Relaxed structures from a DFT study of Mg on Al's site at the As core of the 30° Shockley partial in AlAs (F-43m)

They can include metastable forms and reference structures, such as a clean host or a free molecule. Learned potentials proposed many of the starting structures, and made any amorphous part.

The defect in the dipole's cell (Al287As288Mg, charge -2, net moment 1 μB), relaxed in r2SCAN:
576
Lattice="21.4726 -19.6914 0.9582 20.3661 19.6914 -0.876 0 0 16.0645" pbc="T T T"
As 12.509 9.404 -0.378
Al 14.842 10.22 -0.258
Al 28.774 10.253 -0.307
As 17.218 6.138 -0.211
As 24.188 6.137 -0.172
Al 19.538 6.951 -0.174
Al 26.495 6.961 -0.222
As 19.515 9.409 -0.186
As 26.469 9.41 -0.228
Al 21.835 10.228 -0.177
As 14.869 12.69 -0.234
Al 17.204 13.505 -0.155
Al 24.156 13.508 -0.166
Al 24.252 3.684 -0.112
As 21.837 12.682 -0.14
As 17.258 15.966 -0.067
As 24.178 15.953 -0.086
Al 22.087 0.404 0.029
Al 19.594 16.802 -0.037
Al 13.012 -2.916 0.235
Al 26.897 -2.869 0.231
As 29.338 -6.957 0.385
Al 10.759 -6.321 0.442
As 10.792 -3.93 0.43
As 31.687 -3.606 0.381
Al 31.666 -6.097 0.477
As 8.407 -7.007 0.604
Al 6.121 -2.874 0.718
Al 34.042 -2.823 0.822
As 6.2 -0.463 0.956
Al 3.978 0.396 0.986
As 41.207 -0.425 1.07
Al 38.928 0.415 1.122
As 34.194 -0.373 1.208
As 4.257 2.862 1.235
Al 6.646 3.632 1.357
As 6.659 6.122 1.39
Al 34.541 3.759 1.482
As 34.587 6.202 1.522
As 9.673 -0.65 1.64
As 32.233 3.022 1.641
Al 9.004 6.914 1.553
Al 11.343 10.254 1.606
As 11.443 2.791 1.667
As 13.709 6.131 1.703
Al 29.953 7.015 1.663
As 29.945 9.45 1.678
Al 13.749 3.659 1.771
Al 27.714 3.693 1.844
As 20.712 6.138 1.842
As 27.662 6.147 1.778
Al 16.033 6.947 1.783
Al 23.026 6.958 1.837
As 16.021 9.413 1.761
As 23 9.412 1.826
Al 18.348 10.228 1.819
Al 25.316 10.239 1.789
As 25.316 12.688 1.823
As 30.077 -0.431 1.94
Al 11.832 0.341 1.95
As 18.466 2.864 1.883
As 25.417 2.86 1.901
Al 20.775 3.681 1.902
As 18.361 12.689 1.854
Al 20.688 13.512 1.875
Al 23.055 16.811 1.943
As 16.347 -0.418 2.045
As 23.257 -0.421 2.049
Al 18.629 0.409 2.03
Al 25.555 0.405 2.021
As 20.728 15.97 1.96
As 18.742 -16.816 2.207
Al 21.069 -15.988 2.179
Al 21.139 -6.149 2.25
As 21.082 -3.692 2.179
Al 16.445 -2.873 2.181
Al 23.394 -2.877 2.186
As 21.141 -13.526 2.251
Al 16.532 -12.684 2.31
Al 23.472 -12.712 2.267
As 16.534 -10.233 2.333
As 23.49 -10.247 2.285
Al 18.848 -9.419 2.286
Al 25.821 -9.439 2.335
As 18.825 -6.963 2.266
As 25.809 -6.973 2.299
Al 14.191 -6.165 2.323
As 14.16 -3.716 2.256
As 28.092 -3.694 2.276
Al 30.412 -2.84 2.315
Al 32.207 0.671 2.302
Al 28.137 -6.157 2.369
Al 9.614 -2.998 2.362
As 30.495 -10.286 2.465
Al 11.909 -9.471 2.45
As 11.908 -7.047 2.459
As 32.837 -6.95 2.514
Al 7.26 -6.152 2.63
Al 35.18 -6.165 2.724
As 7.271 -3.713 2.699
As 35.233 -3.699 2.81
Al 37.59 -2.889 2.91
As 2.781 -0.419 2.971
Al 0.515 0.417 3.022
As 37.797 -0.433 3.12
Mg 7.676 0.275 3.072
Al 35.508 0.376 3.205
As 7.857 2.863 3.357
As 35.659 2.854 3.443
Al 33.433 7.02 3.548
Al 10.185 3.608 3.612
As 10.204 6.101 3.585
As 12.521 9.429 3.637
Al 31.139 3.836 3.684
As 31.106 6.265 3.669
Al 12.518 6.949 3.687
Al 28.783 10.26 3.701
As 14.958 2.86 3.817
As 28.889 2.864 3.836
As 17.217 6.138 3.807
As 24.194 6.139 3.844
Al 19.537 6.952 3.843
Al 26.502 6.97 3.79
As 19.517 9.41 3.829
As 26.475 9.42 3.786
Al 14.851 10.236 3.759
Al 21.837 10.232 3.837
As 14.872 12.704 3.786
Al 24.162 13.517 3.842
As 21.948 2.86 3.923
Al 17.272 3.677 3.872
Al 24.252 3.683 3.902
As 21.843 12.686 3.872
Al 17.207 13.512 3.867
As 24.193 15.963 3.919
Al 15.143 0.403 4.02
Al 22.085 0.404 4.045
Al 28.991 0.389 3.986
As 17.258 15.973 3.961
Al 19.597 16.807 3.987
As 12.871 -0.435 4.061
As 19.786 -0.414 4.059
As 26.696 -0.422 4.057
As 22.213 -16.812 4.176
Al 17.598 -15.992 4.232
Al 24.565 -16 4.195
As 17.601 -3.687 4.205
As 24.577 -3.698 4.214
Al 12.973 -2.887 4.246
Al 19.904 -2.87 4.175
As 17.671 -13.529 4.3
As 24.63 -13.529 4.272
Al 19.991 -12.706 4.267
Al 26.976 -12.732 4.346
As 20.005 -10.245 4.29
Al 15.374 -9.411 4.35
Al 22.328 -9.43 4.291
As 15.349 -6.962 4.336
As 22.31 -6.969 4.265
Al 24.632 -6.157 4.293
Al 17.657 -6.142 4.272
Al 26.894 -2.872 4.251
As 26.997 -10.254 4.353
As 29.343 -6.954 4.399
Al 10.73 -6.19 4.45
As 10.708 -3.762 4.418
As 31.7 -3.593 4.386
As 13.066 -10.233 4.457
Al 29.333 -9.439 4.452
Al 31.671 -6.089 4.488
As 8.413 -6.994 4.608
Al 34.078 -2.859 4.823
Al 6.133 -2.843 4.763
Al 32.276 0.67 4.899
As 6.126 -0.43 5
Al 3.923 0.417 5.01
As 41.209 -0.42 5.114
As 34.408 -0.446 5.246
Al 38.922 0.411 5.165
As 4.253 2.879 5.237
Al 6.647 3.661 5.31
As 6.658 6.141 5.412
Al 34.569 3.765 5.47
As 34.599 6.207 5.527
Al 9.007 6.921 5.561
Al 11.345 10.258 5.623
As 9.411 -0.54 5.728
As 11.428 2.815 5.677
As 32.283 2.999 5.66
As 13.706 6.133 5.72
Al 29.953 7.034 5.694
As 29.941 9.473 5.704
Al 13.737 3.661 5.794
Al 27.714 3.7 5.825
As 27.664 6.157 5.792
Al 16.031 6.947 5.801
As 16.024 9.413 5.777
As 22.998 9.411 5.841
Al 18.351 10.228 5.835
Al 25.313 10.238 5.803
As 25.31 12.686 5.836
As 18.458 2.863 5.901
As 25.419 2.864 5.915
Al 20.77 3.678 5.918
As 20.71 6.136 5.858
Al 23.024 6.957 5.85
As 18.371 12.688 5.869
Al 20.697 13.514 5.89
As 30.283 -0.363 5.986
Al 11.602 0.356 6.022
Al 18.59 0.407 6.045
Al 25.544 0.408 6.048
As 20.748 15.972 5.975
Al 23.077 16.817 5.952
As 16.29 -0.41 6.066
As 23.25 -0.421 6.07
As 18.741 -16.817 6.224
Al 21.068 -15.989 6.193
As 21.081 -3.692 6.195
Al 16.415 -2.865 6.199
Al 23.392 -2.876 6.202
As 21.144 -13.526 6.266
Al 16.541 -12.679 6.32
Al 23.476 -12.711 6.28
As 16.539 -10.228 6.345
As 23.497 -10.244 6.301
Al 18.852 -9.416 6.301
Al 25.827 -9.431 6.347
As 18.826 -6.961 6.279
As 25.822 -6.964 6.313
Al 14.172 -6.137 6.343
Al 21.14 -6.148 6.265
As 14.119 -3.688 6.277
As 28.123 -3.672 6.286
Al 30.446 -2.801 6.321
Al 28.151 -6.141 6.382
Al 9.533 -2.845 6.408
As 30.497 -10.281 6.483
Al 11.89 -9.403 6.467
As 11.866 -6.957 6.478
As 32.835 -6.947 6.531
Al 7.257 -6.175 6.637
Al 35.179 -6.167 6.75
As 7.265 -3.749 6.707
As 35.227 -3.701 6.848
Al 37.582 -2.883 6.937
Al 7.49 0.357 6.9
As 2.8 -0.414 7.019
Al 0.535 0.421 7.06
As 37.764 -0.423 7.174
Al 35.484 0.447 7.262
As 7.798 2.814 7.341
As 35.667 2.898 7.463
Al 33.434 7.016 7.546
Al 10.168 3.574 7.62
As 10.176 6.073 7.603
Al 31.121 3.767 7.665
As 31.12 6.212 7.676
Al 12.502 6.926 7.704
As 12.513 9.412 7.654
Al 28.779 10.278 7.722
As 14.946 2.858 7.836
As 28.859 2.892 7.846
As 17.213 6.136 7.824
Al 26.498 6.972 7.804
As 19.518 9.412 7.846
As 26.475 9.424 7.802
Al 14.847 10.221 7.776
As 14.876 12.689 7.801
Al 29.05 0.449 7.943
As 21.948 2.86 7.937
Al 17.263 3.674 7.891
Al 24.252 3.687 7.914
As 24.191 6.142 7.859
Al 19.534 6.952 7.859
Al 21.84 10.236 7.853
As 21.852 12.694 7.89
Al 17.211 13.504 7.88
Al 24.175 13.526 7.861
As 24.215 15.981 7.94
As 17.271 15.965 7.969
Al 19.609 16.801 7.999
As 12.77 -0.417 8.1
As 19.775 -0.417 8.06
As 26.755 -0.412 8.054
Al 15.072 0.401 8.05
Al 22.072 0.404 8.054
As 22.219 -16.807 8.19
Al 24.569 -15.992 8.198
As 17.593 -3.69 8.21
As 24.589 -3.691 8.226
Al 19.897 -2.872 8.186
Al 17.617 -15.981 8.251
As 17.678 -13.521 8.315
As 24.631 -13.524 8.291
Al 19.998 -12.703 8.282
As 20.012 -10.242 8.304
Al 22.333 -9.428 8.305
As 15.344 -6.963 8.34
As 22.317 -6.966 8.278
Al 24.639 -6.153 8.306
Al 17.652 -6.144 8.282
Al 12.929 -2.863 8.278
Al 26.909 -2.867 8.257
Al 26.971 -12.715 8.358
As 13.059 -10.23 8.448
As 26.995 -10.243 8.371
Al 15.371 -9.412 8.358
As 29.341 -6.954 8.416
As 31.685 -3.601 8.407
Al 29.332 -9.438 8.468
Al 10.693 -6.099 8.489
Al 31.668 -6.096 8.508
As 10.629 -3.644 8.481
As 8.404 -6.976 8.633
Al 6.178 -2.874 8.755
Al 34.043 -2.857 8.848
As 6.346 -0.421 8.942
Al 4.053 0.409 8.999
As 41.228 -0.427 9.133
As 34.248 -0.397 9.232
Al 38.955 0.416 9.174
As 4.25 2.875 9.249
Al 6.615 3.667 9.324
As 6.656 6.143 9.415
Al 34.576 3.769 9.5
As 34.594 6.208 9.536
Al 9.004 6.917 9.582
Al 11.344 10.25 9.64
As 11.4 2.792 9.696
As 32.255 3.045 9.695
As 13.696 6.118 9.739
Al 29.953 7.027 9.687
As 29.943 9.464 9.706
Al 13.723 3.643 9.813
As 27.663 6.158 9.806
Al 16.023 6.939 9.819
As 16.02 9.407 9.796
Al 25.313 10.241 9.82
As 18.457 2.861 9.915
As 25.416 2.864 9.928
Al 20.768 3.678 9.932
Al 27.707 3.704 9.86
As 20.708 6.136 9.874
Al 23.022 6.959 9.866
As 22.998 9.413 9.858
Al 18.348 10.226 9.852
As 18.369 12.688 9.888
As 25.312 12.691 9.858
Al 20.698 13.514 9.908
As 30.115 -0.423 10.029
Al 18.591 0.404 10.045
Al 25.559 0.409 10.039
As 20.751 15.974 9.994
Al 23.085 16.814 9.974
As 16.296 -0.418 10.057
As 23.263 -0.421 10.065
Al 11.585 0.346 10.138
Al 32.257 0.676 10.142
As 18.756 -16.814 10.241
Al 21.082 -15.986 10.211
As 21.084 -3.692 10.201
Al 16.413 -2.871 10.207
Al 23.396 -2.876 10.211
As 21.146 -13.524 10.285
Al 16.541 -12.681 10.334
Al 23.476 -12.71 10.299
As 23.495 -10.245 10.32
Al 18.853 -9.418 10.312
As 18.828 -6.964 10.287
As 25.815 -6.968 10.333
Al 14.174 -6.147 10.35
Al 21.142 -6.149 10.276
As 14.117 -3.699 10.277
As 28.103 -3.687 10.308
As 16.538 -10.231 10.353
Al 25.824 -9.434 10.368
Al 28.143 -6.154 10.401
Al 30.431 -2.858 10.359
As 30.495 -10.285 10.5
Al 11.891 -9.412 10.461
As 11.867 -6.968 10.463
As 32.837 -6.955 10.546
Al 9.56 -2.847 10.605
Al 7.259 -6.167 10.666
As 7.271 -3.732 10.745
Al 35.182 -6.175 10.757
As 35.235 -3.707 10.842
Al 37.594 -2.898 10.942
As 2.865 -0.413 11
Al 7.486 0.396 10.987
Al 0.572 0.413 11.061
As 37.797 -0.439 11.157
Al 35.528 0.403 11.224
As 9.651 -0.531 11.252
As 7.768 2.851 11.351
As 35.677 2.869 11.471
Al 10.153 3.563 11.641
As 10.172 6.065 11.623
Al 33.437 7.015 11.557
Al 31.106 3.85 11.71
As 31.104 6.271 11.694
Al 12.498 6.919 11.724
As 12.51 9.406 11.672
Al 28.781 10.252 11.735
As 17.212 6.133 11.84
Al 26.496 6.971 11.819
As 26.472 9.419 11.817
Al 14.842 10.222 11.793
As 14.868 12.694 11.82
As 14.953 2.842 11.851
As 21.946 2.859 11.948
As 28.864 2.88 11.867
Al 17.266 3.672 11.906
Al 24.246 3.685 11.928
As 24.19 6.139 11.872
Al 19.533 6.95 11.875
As 19.516 9.409 11.862
Al 21.837 10.232 11.87
As 21.847 12.689 11.908
Al 17.205 13.505 11.898
Al 24.168 13.519 11.882
Al 28.957 0.417 12.028
As 17.26 15.968 11.992
As 24.204 15.973 11.966
Al 19.6 16.804 12.014
As 12.902 -0.449 12.135
As 19.795 -0.418 12.055
As 26.682 -0.425 12.084
Al 15.169 0.386 12.084
Al 22.087 0.403 12.054
As 22.224 -16.813 12.211
Al 24.57 -16 12.226
As 17.604 -3.695 12.212
As 24.577 -3.697 12.244
Al 19.906 -2.873 12.194
Al 17.622 -15.984 12.264
As 17.674 -13.524 12.331
As 24.631 -13.532 12.306
Al 19.994 -12.704 12.299
As 20.006 -10.243 12.32
Al 22.329 -9.429 12.323
As 15.353 -6.973 12.344
As 22.31 -6.968 12.295
Al 24.632 -6.157 12.325
Al 17.659 -6.148 12.291
Al 12.978 -2.897 12.31
Al 26.895 -2.876 12.283
Al 26.973 -12.729 12.378
As 26.995 -10.254 12.388
As 13.066 -10.241 12.443
Al 15.377 -9.42 12.368
As 29.339 -6.959 12.434
As 31.695 -3.613 12.428
Al 29.331 -9.444 12.487
Al 10.736 -6.215 12.525
Al 31.67 -6.11 12.525
As 10.714 -3.792 12.543
As 8.412 -7.005 12.647
Al 6.161 -2.876 12.783
Al 34.064 -2.881 12.847
As 6.28 -0.418 12.965
Al 4.006 0.408 13.049
As 41.212 -0.422 13.128
Al 32.222 0.678 13.116
As 34.357 -0.438 13.223
Al 38.923 0.414 13.195
As 4.243 2.872 13.28
Al 6.611 3.659 13.366
As 6.655 6.135 13.441
Al 34.58 3.766 13.497
As 34.591 6.206 13.549
Al 9.003 6.911 13.603
As 11.389 2.755 13.709
As 32.268 3.026 13.677
Al 29.944 7.026 13.726
As 29.94 9.459 13.733
Al 11.342 10.248 13.657
Al 13.722 3.619 13.825
As 13.689 6.099 13.754
As 27.654 6.156 13.822
Al 16.018 6.931 13.833
As 16.015 9.399 13.81
Al 25.309 10.227 13.838
As 18.471 2.862 13.929
As 25.404 2.862 13.943
Al 20.777 3.68 13.948
Al 27.693 3.705 13.866
As 20.712 6.136 13.889
Al 23.024 6.954 13.882
As 22.994 9.407 13.874
Al 18.344 10.219 13.867
As 18.364 12.681 13.902
As 25.301 12.672 13.876
Al 20.69 13.508 13.923
As 30.221 -0.386 14.02
As 20.736 15.966 14.007
Al 23.063 16.809 13.993
As 16.394 -0.429 14.07
As 23.233 -0.424 14.089
Al 11.616 0.303 14.107
Al 18.661 0.409 14.062
Al 25.52 0.407 14.073
Al 21.077 -15.99 14.23
As 21.078 -3.693 14.219
Al 16.453 -2.883 14.224
Al 23.389 -2.878 14.23
As 18.746 -16.815 14.261
As 21.142 -13.526 14.3
Al 23.475 -12.713 14.316
As 23.493 -10.247 14.335
Al 18.849 -9.418 14.33
As 18.824 -6.964 14.305
As 25.817 -6.966 14.348
Al 21.137 -6.15 14.294
As 14.17 -3.732 14.294
As 28.114 -3.675 14.324
Al 16.538 -12.682 14.351
As 16.534 -10.232 14.371
Al 25.824 -9.435 14.384
Al 14.2 -6.178 14.367
Al 28.146 -6.146 14.418
Al 30.443 -2.832 14.369
As 30.494 -10.29 14.518
Al 11.911 -9.485 14.48
As 11.918 -7.065 14.479
As 32.834 -6.956 14.567
Al 9.571 -3.048 14.606
Al 7.251 -6.207 14.675
Al 35.175 -6.164 14.779
As 7.245 -3.779 14.758
As 35.216 -3.691 14.879
Al 37.574 -2.883 14.963
As 2.805 -0.42 15.018
Al 0.537 0.418 15.065
Al 7.344 0.363 15.067
As 9.565 -0.653 15.19
As 37.72 -0.417 15.181
Al 35.429 0.452 15.31
As 7.778 2.811 15.382
As 35.65 2.903 15.501
As 10.172 6.053 15.639
Al 33.436 6.99 15.588
Al 10.17 3.547 15.668
Al 31.1 3.769 15.719
As 31.113 6.209 15.702
Al 12.498 6.917 15.738
As 14.969 2.851 15.862
As 28.84 2.888 15.873
Al 17.279 3.678 15.917
As 13.008 -0.464 16.048
Al 28.997 0.445 15.991
As 21.95 2.859 15.97
As 19.797 -0.418 16.101
As 26.711 -0.416 16.076
Al 15.241 0.4 16.05
As 22.221 -16.812 16.229
As 17.613 -3.698 16.246
Al 19.912 -2.873 16.22
Al 17.606 -15.982 16.284
Al 24.572 -16 16.26
As 17.668 -13.521 16.349
As 24.629 -13.531 16.324
Al 19.99 -12.703 16.316
As 20.003 -10.242 16.337
Al 22.327 -9.429 16.338
As 22.309 -6.967 16.311
Al 17.662 -6.151 16.317
Al 24.632 -6.155 16.34
As 24.578 -3.694 16.259
Al 26.972 -12.73 16.403
As 26.994 -10.254 16.404
Al 15.374 -9.429 16.394
As 15.358 -6.981 16.377
As 13.068 -10.265 16.484
Al 29.329 -9.441 16.502
